Simulation summary

- substitutional Mo at a top-layer Si site of the Si-terminated NiSi₂(111) surface, Mo relaxes off the site: r²SCAN+rVV10 on rescaled rev-vdW-DF2 geometries (remark: the same calculation in rev-vdW-DF2 missed its lab check on pure metals) E_f(Mo_Si) with respect to solid Mo and Si 0.73 eV, segregation energy ΔE_seg referenced to a like site 4.6 Å beneath the surface (negative values favour this site) -0.37 eV
- gas-phase reaction e + SnF₄(C₂H₄) → C₂H₄⁺ + SnF₄ + 2e: ωB97M-V//ωB97X-D3(BJ) (remark: not checked against measurements) thermochemical onset at 0 K 10.60 eV
- amorphous InGaZnO4 (cooled at 270 K/ps), O atom (neighbours Zn at 1.98 Å (which has 5 O), In at 2.05 Å (4 O), In at 2.13 Å (5 O); 2.74 Å from the defect) at interstitial H (charge -1; as H on metal; nearest metals Zn at 1.7 Å, In at 1.9 Å, Ga at 2.9 Å, In at 3.1 Å and Ga at 3.5 Å): r2SCAN meta-GGA (remark: such values missed their lab check; a learned potential made the glass; usually not the lowest form at this charge; includes a lasting rearrangement of the glass) nuclear quadrupole coupling constant C_Q of ¹⁷O 5.73 MHz, asymmetry parameter η of the electric field gradient tensor 0.67
- BPSG with an atomic ratio B:P:Si = 3:2:14 (modeled as Si₂₈B₆P₄O₇₅), reaction P-O + H2 → P-H + H-O of one molecule with one P-O bond, lowest found in a search over such bonds: PBE0-D3(BJ) on r²SCAN+rVV10 geometries (remark: the same calculation in r2SCAN+rVV10 missed its lab check on reaction energies; the glass is a bond-switching model) product-state energy with the free molecule plus empty glass as the zero of energy (negative = more stable) -0.28 eV
- GaAs, Hᵢ–N_As pair, charge +1: r2SCAN meta-GGA (remark: such values missed their lab check; one k-point can split like atoms by about 0.3 eV) As 3d ΔBE (initial state, defective minus perfect crystal, 4-atom average at 3.9 Å from the defect center) 0.23 eV, As 3d ΔBE (initial state, defective minus perfect crystal, 3-atom average at 4.0 Å from the defect center) 0.41 eV, As 3d ΔBE (initial state, defective minus perfect crystal, 3-atom average at 4.1 Å from the defect center) 0.17 eV
- a-InGaZnO (In:Ga:Zn = 2:2:1), In atom (bonded to 5 O; to 6 O without the defect; 3.42 Å from the defect) at interstitial H (charge -1; as a hydroxyl; nearest metals In at 2.6 Å, Ga at 2.7 Å, In at 2.8 Å, In at 2.9 Å and In at 2.9 Å): r2SCAN meta-GGA (remark: such values missed their lab check, which had only other elements; a learned potential made the glass; the structure isn't a minimum in HSE06; metals trap two of the electrons, and in HSE06 such forms are almost never as stable as charge +1; includes a lasting rearrangement of the glass) quadrupole coupling constant C_Q of ¹¹⁵In -267 MHz, asymmetry parameter η of the electric field gradient tensor 0.71
- rutile SnO2 [P42/mnm], N on O's site, charge +3, spin 1, about C1 symmetry, nucleus: O with 3 Sn at 2.06 to 2.15 Å, 2.7 Å from the atom with the most spin: r²SCAN on HSE06 geometries (remark: this charge is never the stable one; in a test radical the isotropic part was over 25% off the all-electron value) isotropic hyperfine parameter a for ¹⁷O -10.2 MHz, ¹⁷O axial hyperfine parameter b with A∥ = a + 2b -4.91 MHz
- substitutional defect (CH)_S in an unsupported 2H-WS₂ monolayer: r²SCAN+rVV10 (remark: a carrier spreads over the cell; such values missed their lab check) (1−/0) acceptor level above the valence band 0.51 eV, (1−/0) acceptor level below the conduction band 1.46 eV, (0/-1) charge transition level relative to the vacuum level -5.44 eV
- antipolar Pbca ZrO₂ (100) slab in vacuum (6 cation layers), indexed on a 10.1 × 5.3 × 5.1 Å cell, with 2 × (O replaced by 2 F) on each face per 27 Å² cell: r²SCAN+rVV10 (remark: not checked against measurements) distance between cation planes 1 and 2, counting inward from the surface (average of top and bottom faces) 2.557 Å, distance between cation planes 2 and 3, counting inward from the surface (average of top and bottom faces) 2.681 Å, distance between cation planes 3 and 4, counting inward from the surface (average of top and bottom faces) 2.365 Å
- the reaction MoBr4* + SiCl3* → MoBr3* + SiBrCl3* on Mo/Si-terminated tetragonal MoSi2(110): rev-vdW-DF2 (remark: close to its periodic image, so may depend on the cell's size; a much lower path may exist) Mo–Br distance in the transition state, breaking bond 3.50 Å, TS Br···Si distance (bond formation) 3.13 Å, magnitude of the imaginary vibrational wavenumber at the saddle point, slab kept rigid 39 cm^-1, net Bader charge of the adsorbate at the transition state -1.35 e, ZPE(TS) − ZPE(reactant state) 0.00 eV
- beta-Si₃N₄, point defect Fe_Si, charge -2, spin 2, about Cs symmetry, nucleus: Si with 4 N at 1.65 to 1.75 Å, 2.99 Å from the atom with the most spin: HSE06 hybrid DFT Voronoi spin population of the atom 0.008 electrons, l = 1 component of the spin population in the atom's PAW sphere 0.002 electrons, N_d↑ − N_d↓ in the atom's PAW sphere 0.003 electrons
- gas-phase dissociative electron attachment e⁻ + ZnMe(NC4H8) → ZnMe + NC4H8⁻, ligand: pyrrolidino: PBE0-D3(BJ)//ωB97X-D3(BJ) (remark: not checked against measurements) thermochemical onset at 0 K 2.34 eV
- isolated neutral Se–Kr diatomic system, lowest electronic state found, head-on collision, by centre-of-mass energy: scalar-relativistic CCSD(T) (remark: not checked against measurements) r_min(E = 1000 eV) 0.616 Å
- polar Pca2₁ orthorhombic HfO₂, (011) film at -1% biaxial strain, uniform polarization reversal through the tetragonal structure: r²SCAN+rVV10 volume per cation at the transition state 32.91 Å³, calculated E_g (at the transition state) 5.3 eV
- O-covered Ir(111) (0.25 ML, fcc sites, 2×2), C atom (in C9H15Pt; bonded to H, 2 C and Pt, and to Ir of the surface) of the adsorbed product of the step Pt(MeCp)Me3 → C9H15Pt* + H* (Pt(MeCp)Me3 dissociates at a C-H bond of the ring's methyl), coverage 0.98 per nm²: r²SCAN on r²SCAN+rVV10 geometries (remark: the product may have lower forms) ground-state QTAIM charge of C -0.17 e, Bader charge of C with the core hole (hole charge included) -1.14 e, ΔN_Bader of the adsorbate (core-hole state minus ground state, overestimates charge transfer) 0.71
- alpha-quartz SiO2 [P3221], Cr on Si's site, charge -1, spin 3/2, about C2 symmetry, nucleus: Cr with 4 O at 1.83 to 1.85 Å, part of the defect and with the most spin: r²SCAN on HSE06 geometries Voronoi spin population of the atom 2.713 electrons
- gaseous AlCl2(NEtMe), name: dichloro(ethylmethylamido)aluminium: PBE0-D3(BJ)//ωB97X-D3(BJ) (remark: not checked against measurements) adiabatic IE 8.11 eV, AEA 0.80 eV, VDE of the anion 1.89 eV
- gaseous Mo(O)H2, name: dihydridooxomolybdenum: B2GP-PLYP-D3(BJ)//ωB97X-D3(BJ) (remark: the singlet is spin-contaminated, so the true gap is probably about twice this) singlet–triplet electronic energy gap (E_S − E_T) 0.30 eV
- H2S adsorbed on hydroxylated tetragonal SrTiO3(001), SrO-ended, with 3.3 OH that bridge two Sr and 3.3 lattice OH per nm², coverage 0.83 per nm², intact: RPBE-D3//r²SCAN+rVV10 (remark: not checked against measurements; the real surface's reconstruction is left out; the surface is metastable, as it has a lower form; at best metastable, as a reacted form is lower in r2SCAN+rVV10) E_ads (negative for stable adsorption) -0.58 eV
- polar o-phase (Pca21) Hf₀.₅Zr₀.₅O₂ (110) film with 8 layers of metal ions and vacuum on both sides, polar axis c, Hf and Zr in alternate planes, with 1 × (O replaced by 2 Cl) on each face per 37 Å² cell: one-shot HSE06 on r²SCAN+rVV10 orbitals and geometries (remark: this method missed its lab check; the k-mesh can miss a band edge) IP (bulk VBM, average of both sides) 9.63 eV
- V_O in a-In-Ga-Zn-O (In:Ga:Zn = 4:1:1), 174-atom sample no. 6, Fermi level at the conduction band minimum, against ½O2: DD-PBE0 (remark: a learned potential made the glass; not checked against measurements) site-minimum formation energy, charge +2 2.26 eV, site-minimum formation energy, charge 0 2.19 eV
- a-InGaZnO (In:Ga:Zn = 5:1:6), O atom (bonded to 1 In and 2 Zn; to 1 In and 3 Zn without the defect; 2.73 Å from the defect) at an O vacancy (charge +2; the missing O was bonded to 1 In, 1 Ga and 2 Zn; nearest metals In at 2.2 Å, Zn at 2.6 Å, Zn at 2.8 Å, Ga at 2.9 Å and Zn at 3.0 Å): r2SCAN meta-GGA (remark: such values missed their lab check; a learned potential made the glass; the structure isn't a minimum in HSE06) nuclear quadrupole coupling constant C_Q of ¹⁷O 4.84 MHz, asymmetry parameter η of the electric field gradient tensor 0.54
- bare Mo(110) slab, reaction C4H10O3P* → C4H10O2P* + O* at a full inhibitor layer of butylphosphonic acid (bound by BuPO3H2 → PC4H10O3* + ½ H2; 5.9 per nm²), 1.54 nm² cell: RPBE//r²SCAN+rVV10 (remark: r2SCAN+rVV10 missed its lab check on layers' densities and losses; other bonds change too; the products may lie far above their lowest places) reaction energy before product desorption 0.40 eV
- reactant-side complex (gas-phase ligand exchange, NbF₅ + SiH₃N(CH₃)₂ → Nb(N(CH₃)₂)F₄ + SiH₃F), singlet: ωB97X-D3(BJ) scissile Nb–F bond distance 1.88 Å, Nb–F Mayer BO (bond cleaved in the reaction) 0.87, scissile Si–N bond distance 1.80 Å, Si–N Mayer BO (bond cleaved in the reaction) 0.86, distance between the Nb and N atoms that become bonded in the reaction 2.35 Å, Nb-N MBO (bond formed on reaction) 0.38